Computed values

Calculations on cubic Ba2PdAu (space group Fm-3m) with DFT-r2SCAN yield a Bader volume averaged over Ba sites of 26.8 Å^3, a Bader volume averaged over Pd sites of 33.2 Å^3 and a Bader volume averaged over Au sites of 34.1 Å^3.
Calculations on orthorhombic Nb2Ru5Ge (space group Pbam) with DFT-r2SCAN yield a Bader volume averaged over Nb sites of 12.0 Å^3, a Bader volume averaged over Ru sites of 15.8 Å^3 and a Bader volume averaged over Ge sites of 13.3 Å^3.